Within PBEsol, lithium azide [No. 166] (+2.25% shear strain between [0001] and [1-100]) is found to have a computed energy band gap of 3.48 eV.